Calculated properties

Compound; Symmetry; Method; Average distance between N and its 6 nearest neighbours [Å]
Ta3Nb3P2N4; P1; PBE; 2.336